Relaxed structures from a DFT study of an O vacancy near the interface of HfO2 on GaN(0001)

They can include metastable forms and reference structures, such as a clean host or a free molecule. Learned potentials proposed many of the starting structures, and made any amorphous part.

A periodic cell (Ga75H4Hf36N75O72), relaxed in HSE06:
262
Lattice="11.4785 0 0 -0.4415 11.47 0 0.3635 -0.1144 23.3649" pbc="T T T"
N 6.724 0.432 0.084
N 8.937 2.617 0.097
N 5.771 3.402 0.106
N 4.888 6.407 0.145
N 10.262 7.893 0.091
N 0.997 10.278 0.111
N 0.593 1.647 0.165
N 2.594 3.997 0.192
N 10.965 4.745 0.182
N 1.852 7.065 0.23
N 7.013 8.644 0.209
N 4.169 9.356 0.195
N 3.662 0.997 0.33
N 8.014 5.647 0.267
N 9.34 10.953 0.315
Ga 0.551 8.462 0.723
Ga 8.831 9.098 0.714
Ga 8.483 0.861 0.793
Ga 10.721 2.935 0.82
Ga 7.537 3.801 0.794
Ga 4.384 4.591 0.76
Ga 1.252 5.274 0.818
Ga 9.834 6.136 0.835
Ga 5.845 10.088 0.833
Ga 2.804 10.613 0.752
Ga 5.39 1.643 0.858
Ga 2.261 2.218 0.926
Ga 3.584 7.643 0.935
Ga 6.64 6.874 0.957
Ga -0.325 11.432 0.959
N 0.512 8.414 2.72
N 8.887 9.154 2.718
N 2.737 10.682 2.749
N 8.471 0.775 2.755
N 5.379 1.552 2.795
N 10.679 3.016 2.795
N 7.577 3.83 2.765
N 4.451 4.594 2.751
N 1.355 5.333 2.782
N 9.775 6.122 2.788
N 3.587 7.641 2.849
N 5.828 9.987 2.79
N 2.275 2.266 2.852
N 6.67 6.87 2.857
N -0.37 11.438 2.863
Ga 6.713 0.284 3.422
Ga 3.617 0.988 3.414
Ga 8.905 2.548 3.412
Ga 5.799 3.344 3.401
Ga 2.697 4.075 3.411
Ga 11.082 4.816 3.416
Ga 8.023 5.602 3.437
Ga 4.897 6.35 3.448
Ga 1.797 7.122 3.404
Ga 10.224 7.913 3.389
Ga 7.137 8.683 3.409
Ga 4.062 9.44 3.414
Ga 0.984 10.163 3.418
Ga 9.318 10.928 3.404
Ga 0.504 1.762 3.467
N 6.706 0.246 5.367
N 3.608 0.996 5.363
N 0.499 1.769 5.406
N 8.902 2.535 5.376
N 5.808 3.315 5.355
N 2.707 4.073 5.371
N 11.091 4.826 5.381
N 8.014 5.601 5.387
N 4.916 6.363 5.389
N 1.815 7.122 5.369
N 10.217 7.895 5.359
N 7.135 8.658 5.367
N 4.051 9.416 5.368
N 0.957 10.171 5.375
N 9.33 10.934 5.361
Ga 11.538 -0.026 5.995
Ga 8.466 0.744 6.009
Ga 5.378 1.516 5.971
Ga 2.279 2.275 5.981
Ga 10.66 3.049 6.033
Ga 7.577 3.811 5.997
Ga 4.478 4.579 5.993
Ga 1.377 5.34 6.008
Ga 9.782 6.114 6.012
Ga 6.683 6.881 6.012
Ga 3.583 7.637 6.001
Ga 0.496 8.392 6.014
Ga 8.894 9.16 6.021
Ga 5.813 9.928 6.001
Ga 2.724 10.682 5.997
N 11.536 -0.016 7.948
N 5.387 1.494 7.91
N 2.28 2.269 7.926
N 7.586 3.8 7.948
N 4.49 4.573 7.935
N 5.805 9.912 7.95
N 2.718 10.676 7.943
N 8.468 0.725 7.963
N 10.67 3.048 8.007
N 1.38 5.335 7.976
N 9.776 6.105 7.975
N 6.678 6.878 7.972
N 3.58 7.628 7.963
N 0.486 8.385 7.973
N 8.891 9.159 7.98
Ga 3.62 1 8.529
Ga 5.807 3.276 8.53
Ga 2.729 4.049 8.54
Ga 6.694 0.215 8.582
Ga 0.532 1.751 8.589
Ga 8.891 2.504 8.58
Ga 11.094 4.849 8.635
Ga 8.002 5.596 8.582
Ga 4.906 6.357 8.594
Ga 1.819 7.123 8.603
Ga 10.195 7.884 8.64
Ga 7.127 8.663 8.637
Ga 4.046 9.409 8.593
Ga 0.941 10.183 8.558
Ga 9.353 10.93 8.636
N 6.702 0.193 10.527
N 3.643 1 10.451
N 5.812 3.251 10.454
N 2.763 4.031 10.475
N 7.976 5.581 10.53
N 4.031 9.411 10.549
N 0.934 10.192 10.491
N 0.562 1.758 10.565
N 8.888 2.477 10.552
N 11.102 4.852 10.646
N 4.878 6.351 10.559
N 1.797 7.113 10.585
N 10.186 7.877 10.598
N 7.114 8.671 10.591
N 9.376 10.932 10.601
Ga 7.545 3.779 11.049
Ga 5.397 1.486 11.142
Ga 2.37 2.26 11.111
Ga 10.669 3.023 11.062
Ga 4.523 4.524 11.115
Ga 1.468 5.274 11.122
Ga 6.666 6.885 11.147
Ga 0.467 8.444 11.112
Ga 2.705 10.711 11.071
Ga 11.579 -0.03 11.244
Ga 8.439 0.663 11.17
Ga 3.564 7.651 11.19
Ga 9.698 6.117 11.29
Ga 8.878 9.154 11.337
Ga 5.77 9.934 11.272
O 5.377 1.258 12.94
O 10.588 2.777 12.912
O 7.504 3.66 12.916
O 4.795 4.214 12.94
O 2.064 5.262 12.931
H 8.86 9.248 12.892
O 2.5 11.004 12.857
O 2.503 2.355 12.999
O 6.402 6.869 12.988
O 0.631 8.618 12.984
O 0.337 0.058 13.118
O 8.304 0.598 13.099
O 9.245 6.236 13.059
O 3.393 7.851 13.075
O 5.642 9.907 13.133
Hf 8.812 2.461 13.895
Hf 1.524 7.03 13.879
Hf 0.692 1.912 13.951
Hf 3.94 0.792 14.134
Hf 6.432 5.076 14.097
Hf 5.143 8.021 14.18
Hf 3.339 4.336 14.33
Hf 1.228 10.179 14.331
O 4.698 6.016 14.615
Hf 6.898 11.062 14.638
O 11.423 5.976 14.663
O 8.945 4.093 15.036
Hf 9.409 6.194 14.997
O 6.832 8.993 14.976
O 1.461 3.411 15.125
O 1.884 0.818 15.165
O 3.081 10.442 15.163
O 10.467 1.833 15.355
O 3.998 2.496 15.404
O 2.398 5.898 15.404
O 5.579 0.361 15.539
O 7.75 1.708 15.526
O 1.437 8.279 15.458
O 7.412 6.289 15.574
O 5.997 4.072 15.786
O -0.132 10.18 15.809
O 8.562 10.729 15.891
O 4.29 8.352 16.103
O 9.694 7.943 16.215
Hf 0.678 4.918 16.293
Hf 10.734 0.202 16.691
Hf 6.019 2.2 16.703
Hf 7.841 8.838 16.667
O 9.941 5.276 16.82
Hf 2.562 2.141 16.929
Hf 9.333 3.132 16.894
Hf 4.197 10.347 16.854
Hf 2.982 7.077 16.991
O 6.245 10.148 17.132
Hf 0.015 8.577 17.162
O 2.428 4.229 17.255
O 4.588 5.804 17.323
Hf 6.605 5.453 17.433
O 0.733 6.568 17.45
O 0.877 1.287 17.611
O 7.508 3.445 17.586
O 11.304 3.657 17.631
O 3.545 0.447 17.711
O 6.89 7.498 17.912
O 2.07 8.855 17.869
O 9.808 1.453 18.026
O 4.329 2.734 18.142
O 10.668 10.216 18.186
O 6.148 0.899 18.338
O 8.231 9.558 18.665
Hf 10.339 5.609 18.807
O 8.377 5.793 18.811
Hf 3.688 4.65 18.852
O 4.439 9.803 18.851
O 2.985 6.63 19.047
O 10.488 7.63 19.091
Hf 11.538 2.362 19.238
O 5.779 4.791 19.24
Hf 6.411 10.538 19.156
O 1.958 3.22 19.497
Hf 4.383 1.053 19.627
O 10.013 3.744 19.652
Hf 7.922 7.582 19.727
Hf 2.887 8.808 19.716
Hf 9.695 10.488 19.937
O 11.443 0.614 20.33
O 8.399 0.159 20.417
O 2.437 10.604 20.427
O 6.479 8.911 20.451
O 5.774 0.011 20.737
O 5.562 2.448 20.712
O 1.411 7.773 20.924
O 3.908 4.696 21.022
O 4.084 7.797 21.048
O 9.088 8.747 20.975
O 2.923 1.506 21.145
Hf 6.098 4.383 21.137
O 10.021 5.929 21.051
O 6.889 6.438 21.181
O 11.244 9.842 21.159
O 11.596 2.973 21.323
O 7.904 3.394 21.282
Hf 10.879 7.809 21.283
Hf 7.134 1.325 21.486
Hf 1.502 -0.078 21.568
Hf 2.044 3.402 21.569
Hf 2.698 6.401 21.63
Hf 9.906 3.977 21.688
Hf 5.8 8.01 22.064
H 8.238 5.785 22.649
H 3.981 1 22.68
H 9.788 10.856 22.669

A periodic cell (Ga75H4Hf36N75O72, charge -1, net moment 1 μB), relaxed in HSE06:
262
Lattice="11.4785 0 0 -0.4415 11.47 0 0.3635 -0.1144 23.3649" pbc="T T T"
N 6.72 0.401 0.1
N 8.969 2.581 0.089
N 5.8 3.323 0.1
N 4.92 6.359 0.136
N 1.84 7.03 0.108
N 10.241 7.867 0.105
N 0.99 10.242 0.12
N 0.557 1.56 0.198
N 2.617 3.907 0.184
N 10.971 4.708 0.16
N 6.999 8.619 0.224
N 4.172 9.324 0.228
N 8.016 5.618 0.281
N 9.327 10.905 0.347
N 3.673 0.937 0.388
Ga 4.398 4.536 0.719
Ga 1.299 5.252 0.701
Ga 0.569 8.405 0.69
Ga 8.809 9.063 0.742
Ga 8.484 0.828 0.786
Ga 10.746 2.898 0.828
Ga 7.559 3.763 0.778
Ga 9.842 6.096 0.831
Ga 5.842 10.059 0.849
Ga 2.797 10.563 0.769
Ga 5.392 1.592 0.896
Ga 2.249 2.162 0.905
Ga 3.546 7.571 0.865
Ga 6.634 6.845 0.954
Ga -0.342 11.361 1.002
N 4.459 4.552 2.731
N 1.364 5.298 2.732
N 0.514 8.373 2.707
N 8.883 9.118 2.741
N 8.471 0.746 2.761
N 5.381 1.518 2.828
N 10.683 2.984 2.799
N 7.584 3.796 2.761
N 9.781 6.087 2.786
N 3.582 7.597 2.809
N 5.829 9.957 2.809
N 2.731 10.642 2.77
N 2.267 2.224 2.85
N 6.673 6.838 2.862
N -0.374 11.392 2.9
Ga 6.716 0.252 3.435
Ga 3.609 0.953 3.415
Ga 8.908 2.519 3.411
Ga 5.803 3.316 3.398
Ga 2.696 4.042 3.377
Ga 11.103 4.788 3.392
Ga 8.027 5.569 3.43
Ga 4.89 6.314 3.422
Ga 1.8 7.076 3.378
Ga 10.23 7.878 3.383
Ga 7.131 8.646 3.417
Ga 4.058 9.39 3.398
Ga 0.984 10.115 3.426
Ga 9.309 10.896 3.418
Ga 0.507 1.727 3.469
N 6.706 0.222 5.381
N 3.605 0.971 5.37
N 0.498 1.744 5.412
N 8.902 2.512 5.38
N 5.81 3.294 5.358
N 2.707 4.049 5.355
N 11.095 4.803 5.371
N 8.016 5.577 5.386
N 4.913 6.338 5.377
N 1.815 7.095 5.357
N 10.218 7.871 5.359
N 7.134 8.632 5.377
N 4.049 9.387 5.364
N 0.955 10.141 5.386
N 9.326 10.911 5.375
Ga 8.466 0.724 6.017
Ga 5.375 1.497 5.97
Ga 2.279 2.256 5.976
Ga 10.662 3.031 6.029
Ga 7.577 3.791 5.997
Ga 4.474 4.557 5.984
Ga 1.38 5.316 5.998
Ga 9.785 6.089 6.006
Ga 6.68 6.854 6.006
Ga 3.581 7.61 5.992
Ga 0.498 8.363 6.013
Ga 8.894 9.133 6.023
Ga 5.809 9.904 6
Ga 2.725 10.656 5.995
Ga 11.096 11.419 5.997
N 5.384 1.484 7.913
N 2.279 2.26 7.926
N 4.486 4.56 7.933
N 2.716 10.663 7.945
N 11.535 -0.03 7.952
N 8.467 0.714 7.971
N 10.669 3.038 8.007
N 7.584 3.789 7.952
N 1.379 5.322 7.973
N 9.776 6.091 7.975
N 6.675 6.862 7.971
N 3.578 7.614 7.96
N 0.486 8.37 7.976
N 8.892 9.144 7.984
N 5.802 9.9 7.952
Ga 3.617 0.989 8.532
Ga 5.804 3.266 8.533
Ga 2.725 4.039 8.544
Ga 6.69 0.205 8.583
Ga 0.531 1.74 8.588
Ga 8.89 2.496 8.582
Ga 11.095 4.838 8.637
Ga 8.002 5.585 8.585
Ga 4.903 6.344 8.592
Ga 1.819 7.109 8.605
Ga 10.196 7.87 8.645
Ga 7.124 8.65 8.632
Ga 4.042 9.397 8.594
Ga 0.94 10.17 8.563
Ga 9.353 10.918 8.639
N 6.697 0.194 10.528
N 3.637 1 10.456
N 5.809 3.249 10.461
N 2.756 4.032 10.482
N 7.976 5.582 10.536
N 4.026 9.409 10.549
N 0.931 10.19 10.498
N 0.559 1.756 10.561
N 8.886 2.479 10.553
N 4.873 6.348 10.56
N 1.795 7.112 10.588
N 10.186 7.873 10.604
N 7.112 8.669 10.584
N 9.375 10.93 10.603
N 11.101 4.851 10.65
Ga 2.362 2.259 11.121
Ga 10.669 3.021 11.067
Ga 7.543 3.779 11.056
Ga 4.518 4.521 11.121
Ga 1.464 5.277 11.14
Ga 6.661 6.887 11.145
Ga 0.467 8.443 11.124
Ga 2.703 10.711 11.083
Ga 8.438 0.665 11.167
Ga 5.39 1.483 11.153
Ga 3.561 7.65 11.195
Ga 11.577 -0.026 11.255
Ga 9.698 6.115 11.305
Ga 8.875 9.152 11.336
Ga 5.768 9.933 11.265
O 10.59 2.787 12.914
O 7.509 3.683 12.925
O 4.781 4.226 12.946
H 8.851 9.245 12.891
O 2.493 11.025 12.863
O 5.359 1.269 12.952
O 2.487 2.381 13.009
O 2.052 5.284 12.951
O 6.398 6.897 12.983
O 0.629 8.63 12.996
O 0.326 0.084 13.123
O 8.302 0.618 13.086
O 9.262 6.241 13.077
O 3.387 7.872 13.076
O 5.642 9.919 13.122
Hf 8.813 2.476 13.909
Hf 1.528 7.056 13.91
Hf 0.687 1.942 13.986
Hf 6.424 5.101 14.09
Hf 3.91 0.832 14.159
Hf 5.137 8.048 14.186
Hf 1.22 10.212 14.345
Hf 3.336 4.359 14.352
O 4.691 6.045 14.607
Hf 6.873 11.102 14.619
O 11.431 6.01 14.702
Hf 9.415 6.201 15.022
O 6.806 9.029 14.992
O 8.989 4.1 15.056
O 1.866 0.818 15.15
O 1.458 3.446 15.167
O 3.074 10.473 15.169
O 10.457 1.843 15.364
O 3.958 2.54 15.426
O 2.406 5.929 15.446
O 5.565 0.398 15.533
O 7.744 1.714 15.501
O 7.417 6.287 15.548
O 1.439 8.306 15.483
O 5.995 4.103 15.773
O 11.322 10.181 15.816
O 8.538 10.762 15.867
O 4.276 8.398 16.1
O 9.674 7.964 16.223
Hf 0.684 4.964 16.341
Hf 10.717 0.207 16.695
Hf 6.004 2.233 16.708
Hf 7.836 8.913 16.674
Hf 9.359 3.149 16.917
O 9.96 5.28 16.866
Hf 4.194 10.405 16.862
Hf 2.542 2.202 17.033
Hf 2.979 7.152 17.02
Hf -0.015 8.609 17.186
O 6.223 10.187 17.154
O 4.599 5.886 17.325
O 2.396 4.312 17.354
Hf 6.621 5.474 17.424
O 0.7 6.617 17.518
O 0.844 1.23 17.554
O 7.52 3.466 17.57
O 11.357 3.619 17.614
O 3.558 0.518 17.69
O 6.922 7.516 17.872
O 2.026 8.903 17.892
O 9.812 1.455 18.049
O 4.454 2.858 18.058
O 10.622 10.226 18.211
O 6.091 0.929 18.338
O 8.177 9.627 18.681
Hf 3.728 4.724 18.843
O 4.401 9.818 18.843
Hf 10.347 5.628 18.87
O 8.373 5.788 18.86
O 3.068 6.751 19.096
O 10.309 7.655 19.124
Hf 11.595 2.318 19.206
O 5.83 4.887 19.236
Hf 6.338 10.597 19.196
O 2.294 2.58 19.287
Hf 4.279 1.252 19.612
O 10.056 3.706 19.648
Hf 7.907 7.627 19.688
Hf 2.848 8.927 19.745
Hf 9.624 10.544 19.966
O 8.324 0.2 20.448
O 11.363 0.665 20.376
O 6.41 8.919 20.435
O 2.299 10.691 20.39
O 5.677 0.105 20.739
O 5.547 2.548 20.672
O 1.243 7.806 20.78
O 4.001 4.725 21.034
O 9.002 8.804 21.003
Hf 6.166 4.464 21.119
O 10.134 5.884 21.088
O 0.325 3.053 21.238
O 6.918 6.484 21.179
O 3.971 7.905 21.176
O 11.146 9.91 21.234
O 7.936 3.421 21.294
Hf 2.568 6.392 21.295
Hf 10.778 7.875 21.312
O 2.97 1.483 21.38
Hf 2.275 3.448 21.446
Hf 7.054 1.374 21.517
Hf 1.44 -0.007 21.644
Hf 10.004 3.923 21.682
Hf 5.764 8.007 22.066
H 3.98 0.938 22.736
H 8.265 5.743 22.659
H 9.809 10.777 22.704

A periodic cell (Ga75H4Hf36N75O72, charge -2), relaxed in HSE06:
262
Lattice="11.4785 0 0 -0.4415 11.47 0 0.3635 -0.1144 23.3649" pbc="T T T"
N 6.705 0.399 0.11
N 8.943 2.563 0.078
N 5.799 3.321 0.091
N 10.849 4.683 0.135
Ga 1.234 5.255 0.065
N 4.898 6.362 0.132
N 1.838 7.115 0.073
N 10.229 7.865 0.115
N 0.974 10.256 0.128
N 0.533 1.559 0.205
N 2.642 3.852 0.159
N 6.985 8.62 0.233
N 4.168 9.326 0.24
N 7.983 5.627 0.301
N 3.661 0.927 0.4
N 9.312 10.898 0.361
Ga 4.367 4.529 0.719
Ga 0.562 8.412 0.708
Ga 8.468 0.822 0.794
Ga 10.723 2.896 0.836
Ga 7.552 3.762 0.78
Ga 8.795 9.057 0.753
Ga 2.785 10.558 0.776
Ga 5.374 1.596 0.899
Ga 2.233 2.166 0.909
Ga 9.817 6.095 0.855
Ga 3.516 7.565 0.873
Ga 5.831 10.062 0.859
Ga 6.606 6.846 0.962
Ga -0.356 11.364 1.015
N 4.454 4.549 2.732
N 0.503 8.38 2.721
N 8.461 0.745 2.772
N 5.372 1.518 2.834
N 10.669 2.983 2.804
N 7.575 3.794 2.766
N 1.359 5.304 2.802
N 9.768 6.088 2.801
N 3.574 7.598 2.818
N 8.872 9.117 2.753
N 5.82 9.957 2.821
N 2.722 10.64 2.781
N 2.256 2.221 2.858
N 6.659 6.838 2.871
N -0.385 11.393 2.914
Ga 6.706 0.254 3.44
Ga 3.596 0.957 3.416
Ga 8.901 2.522 3.417
Ga 5.791 3.319 3.399
Ga 2.664 4.061 3.358
Ga 11.126 4.797 3.378
Ga 8.017 5.569 3.434
Ga 4.873 6.31 3.425
Ga 1.783 7.049 3.369
Ga 10.226 7.876 3.39
Ga 7.12 8.643 3.424
Ga 4.047 9.385 3.402
Ga 0.975 10.113 3.435
Ga 9.3 10.894 3.425
Ga 0.497 1.733 3.473
N 6.7 0.222 5.389
N 3.6 0.968 5.377
N 0.49 1.744 5.421
N 8.894 2.51 5.389
N 5.806 3.292 5.364
N 2.71 4.04 5.37
N 11.078 4.799 5.387
N 8.007 5.577 5.394
N 4.906 6.337 5.386
N 1.811 7.107 5.378
N 10.211 7.87 5.371
N 7.127 8.631 5.387
N 4.045 9.386 5.373
N 0.948 10.143 5.397
N 9.318 10.909 5.385
Ga 8.459 0.724 6.021
Ga 5.368 1.497 5.972
Ga 2.274 2.258 5.976
Ga 10.656 3.034 6.033
Ga 7.571 3.79 6
Ga 4.465 4.553 5.987
Ga 1.375 5.314 5.975
Ga 9.78 6.085 6.01
Ga 6.671 6.851 6.01
Ga 3.573 7.609 5.997
Ga 0.494 8.361 6.019
Ga 8.889 9.131 6.029
Ga 5.802 9.903 6.003
Ga 2.719 10.654 5.997
Ga 11.09 11.421 6
N 5.382 1.483 7.92
N 2.275 2.255 7.933
N 4.486 4.559 7.942
N 11.531 -0.032 7.96
N 8.464 0.712 7.979
N 10.664 3.034 8.018
N 7.582 3.788 7.959
N 1.376 5.321 7.973
N 9.771 6.091 7.986
N 6.673 6.86 7.979
N 3.577 7.613 7.97
N 0.481 8.37 7.988
N 8.889 9.143 7.993
N 5.799 9.899 7.959
N 2.713 10.66 7.951
Ga 3.613 0.987 8.531
Ga 5.803 3.265 8.537
Ga 2.721 4.038 8.539
Ga 6.688 0.204 8.586
Ga 0.528 1.738 8.591
Ga 8.887 2.494 8.588
Ga 11.095 4.837 8.635
Ga 8.001 5.583 8.591
Ga 4.901 6.341 8.596
Ga 1.815 7.104 8.602
Ga 7.121 8.648 8.635
Ga 4.04 9.395 8.597
Ga 0.936 10.168 8.566
Ga 9.35 10.916 8.644
Ga 10.193 7.868 8.65
N 6.699 0.192 10.533
N 3.638 0.996 10.456
N 5.812 3.248 10.467
N 2.757 4.027 10.483
N 7.977 5.578 10.546
N 0.931 10.188 10.503
N 0.559 1.753 10.566
N 8.886 2.475 10.56
N 4.875 6.345 10.566
N 1.796 7.11 10.592
N 10.185 7.87 10.613
N 7.112 8.668 10.589
N 4.028 9.408 10.554
N 9.374 10.928 10.611
N 11.102 4.848 10.656
Ga 2.363 2.255 11.118
Ga 10.669 3.018 11.069
Ga 7.545 3.775 11.068
Ga 4.517 4.518 11.126
Ga 1.467 5.273 11.14
Ga 6.662 6.885 11.147
Ga 0.468 8.44 11.126
Ga 2.703 10.709 11.085
Ga 8.438 0.663 11.177
Ga 5.389 1.481 11.151
Ga 3.562 7.647 11.197
Ga 11.577 -0.029 11.26
Ga 9.701 6.111 11.313
Ga 8.874 9.15 11.342
Ga 5.769 9.931 11.27
O 5.36 1.271 12.948
O 10.592 2.781 12.916
O 7.522 3.68 12.939
O 4.79 4.226 12.95
O 2.068 5.282 12.948
H 8.85 9.24 12.896
O 2.499 11.018 12.866
O 2.496 2.365 13.004
O 6.415 6.899 12.986
O 0.634 8.626 12.998
O 0.331 0.077 13.126
O 8.307 0.614 13.096
O 9.274 6.232 13.091
O 3.398 7.872 13.077
O 5.651 9.916 13.128
Hf 8.825 2.47 13.926
Hf 1.539 7.052 13.907
Hf 0.693 1.94 13.984
Hf 6.433 5.102 14.094
Hf 3.914 0.836 14.157
Hf 5.153 8.053 14.183
Hf 1.229 10.205 14.35
Hf 3.347 4.357 14.36
O 4.706 6.05 14.607
Hf 6.893 11.1 14.642
O 11.448 6.006 14.707
Hf 9.436 6.184 15.035
O 6.826 9.021 14.997
O 1.467 3.458 15.136
O 9.017 4.089 15.076
O 1.863 0.816 15.156
O 3.082 10.481 15.17
O 10.472 1.827 15.364
O 3.957 2.539 15.422
O 2.423 5.932 15.443
O 5.575 0.406 15.53
O 7.76 1.701 15.512
O 1.465 8.302 15.477
O 7.439 6.275 15.553
O 6.004 4.098 15.771
O -0.149 10.16 15.819
O 8.559 10.753 15.87
O 4.299 8.412 16.091
O 9.684 7.949 16.234
Hf 0.708 4.955 16.347
Hf 10.747 0.199 16.701
Hf 6.019 2.236 16.721
Hf 7.853 8.912 16.685
Hf 9.389 3.14 16.942
O 10.004 5.258 16.888
Hf 4.214 10.415 16.855
Hf 2.546 2.193 17.039
Hf 2.994 7.172 17.005
O 6.244 10.204 17.146
Hf -0.007 8.603 17.208
O 2.43 4.306 17.329
O 4.626 5.904 17.309
Hf 6.643 5.478 17.428
O 11.422 3.534 17.541
O 0.717 6.617 17.521
O 0.874 1.172 17.578
O 7.539 3.469 17.57
O 3.583 0.524 17.68
O 6.92 7.527 17.875
O 2.039 8.921 17.87
O 9.825 1.438 18.055
O 4.47 2.859 18.053
O 10.624 10.222 18.218
O 6.113 0.939 18.348
O 8.178 9.631 18.691
Hf 3.757 4.738 18.815
O 8.385 5.815 18.847
O 4.413 9.844 18.835
Hf 10.362 5.672 18.881
O 3.094 6.775 19.066
O 10.332 7.688 19.113
Hf 11.612 2.312 19.201
O 5.856 4.885 19.231
Hf 6.349 10.61 19.205
O 2.319 2.563 19.265
Hf 4.28 1.248 19.621
O 10.084 3.721 19.588
Hf 7.89 7.637 19.707
Hf 2.848 8.968 19.733
Hf 9.628 10.546 19.975
O 11.357 0.668 20.38
O 6.408 8.93 20.448
O 2.273 10.713 20.367
O 8.326 0.203 20.464
O 5.681 0.11 20.746
O 5.535 2.551 20.682
O 1.23 7.831 20.713
O 4.017 4.753 21.006
O 9.006 8.793 21.007
Hf 6.167 4.471 21.128
O 10.12 5.892 21.07
O 0.346 3.056 21.21
Hf 2.562 6.423 21.211
O 6.899 6.49 21.178
O 3.962 7.967 21.162
O 7.941 3.426 21.273
Hf 10.787 7.881 21.332
O 11.136 9.917 21.253
O 2.961 1.46 21.385
Hf 2.325 3.47 21.38
Hf 7.052 1.387 21.538
Hf 1.433 0.014 21.665
Hf 10.017 3.914 21.663
Hf 5.735 8.017 22.083
H 3.964 0.935 22.75
H 8.258 5.743 22.675
H 9.798 10.774 22.719
